According to transition-state theory on optB88-vdW//r2SCAN+rVV10, the reaction [CH3O3S]* + HfCl4 → Cl* + [CH3O3S]HfCl3 at a full inhibitor layer of methanesulfonic acid (bound by MeSO3H + OH* → CH3SO3* + H2O; 3.4 per nm²), less one molecule per cell, on amorphous SiO2 with 4.1 OH per nm² (1.45 nm² cell, gas at 10 Pa) (remark: not checked against measurements; an unconfirmed saddle; one patch of a glass that a learned potential made; the separated products may be too high; the slab has a lower form; with estimated vibrations) has a log10(net TOF / s⁻¹) at 150 °C, without competing reactions of -0.2, a log10(net TOF / s⁻¹) at 250 °C, without competing reactions of -0.2 and a log10(net TOF / s⁻¹) at 350 °C, without competing reactions of -0.3. According to DFT (r2SCAN), interstitial Co in alpha-Al2O3 in R-3c (net spin 3 μB at charge +2 and 2 μB at charge +1) (remark: such values missed their lab check) has an emission FWHM at 0 K for electron capture in charge state +2 of 0.76 eV and a free-to-bound emission linewidth at 0 K (hole capture in charge state +1) of 0.76 eV.